Calculated properties

tin on the silicon site near the Si4O5N2/silicon(001) interface, layer: amorphous Si4O5N2, distance from interface 2: 1.2 Å, bonded atoms: 1 N + 3 O; HSE06 hybrid DFT (remark: one site in one model; a metastable level; includes a wider rearrangement of the stack; this method missed its lab check; includes rebonding); E − E_v of Si for the vertical -2 → -1 transition: 0.98 eV; ΔQ = (Σ m_i ΔR_i²)^½ between charge states -1 and -2: 13.9 amu^½ Å
N on O's site near the interface of SiO2 on Si(001), 0.3 Å into the Si from interface 2, at a site bonded to 2 Si; HSE06 hybrid DFT (remark: one site in one model; this method missed its lab check); E − E_v of Si for the vertical 0 → -1 transition: 0.45 eV; E_relax after vertical transition (0 → -1): 0.11 eV; E − E_v of Si for the vertical -1 → 0 transition: 0.25 eV; E_relax after vertical transition (-1 → 0): 0.09 eV; ΔQ = (Σ m_i ΔR_i²)^½ between charge states 0 and -1: 1.1 amu^½ Å
hafnium on the silicon site near the HfO2/silicon(001) interface, 1.3 Å into the Si from interface 2, the lower (001) face of Si against HfO2, at a site bonded to 4 Si; HSE06 hybrid DFT (remark: one site in one model; a metastable level; includes a wider rearrangement of the stack); E − E_v of Si for the vertical -1 → -2 transition: 1.37 eV; E_relax after vertical transition (-1 → -2): 0.31 eV; E − E_v of Si for the vertical -2 → -1 transition: 0.64 eV; E_relax after vertical transition (-2 → -1): 0.41 eV; ΔQ = (Σ m_i ΔR_i²)^½ between charge states -1 and -2: 5.5 amu^½ Å
V_O near the interfaces of a Hf0.5Zr0.5O2/SiO2 bilayer on Si(001), Hf-coordinated site (CN = 3) in a-Hf0.5Zr0.5O2, d = 1.7 Å from interface 2, the first SiO2/Hf0.5Zr0.5O2 junction; HSE06 hybrid DFT (remark: one site in one model; a metastable level; not converged with the cell's size; a lower structure may be missing; this method missed its lab check; includes rebonding); E − E_v of Si for the vertical +2 → +1 transition: 2.08 eV; E_relax after vertical transition (+2 → +1): 1.36 eV; ΔQ = (Σ m_i ΔR_i²)^½ between charge states +2 and +1: 9.3 amu^½ Å